VMoP2 (Pmc21) by DFT-PBEsol → Θ<sub>D</sub> (elastic) 617.3 K
Ge<sub>5</sub>Si (#4) by GFN1-xTB (tight binding) → Θ<sub>D</sub> (elastic) 327.9 K
In<sub>5</sub>Sb<sub>3</sub>As<sub>2</sub> (#5) by PET-OMAD-S (machine-learned potential) → Θ<sub>D</sub> (elastic) 204.6 K
SrLaPt<sub>2</sub>Ge<sub>6</sub> (#38) by DFT (r2SCAN) → Θ<sub>D</sub> (elastic) 272.4 K
K<sub>2</sub>PdF<sub>3</sub>Cl (#38) by DFT-PBEsol → Θ<sub>D</sub> (elastic) 223.5 K
WRu<sub>2</sub> (#2) by hybrid DFT (HSE06) → Θ<sub>D</sub> (elastic) 415.3 K
Hf2MoIn (P4/mmm) by WC → Θ<sub>D</sub> (elastic) 267.9 K
CsNaHgS<sub>2</sub> (#119) by vdW-DF-C09 → Θ<sub>D</sub> (elastic) 199.7 K
GaAl<sub>3</sub>N<sub>3</sub>P (#38) by DFT-PBEsol → Θ<sub>D</sub> (elastic) 675.5 K
BaSe<sub>3</sub> (#63) by DFT-PBEsol → Θ<sub>D</sub> (elastic) 138.8 K
LuInSi<sub>2</sub>O<sub>7</sub> (#5) by PET-OMAD-S (machine-learned potential) → Θ<sub>D</sub> (elastic) 465.5 K
YAgSi (#187) by DFT (r2SCAN) → Θ<sub>D</sub> (elastic) 319.6 K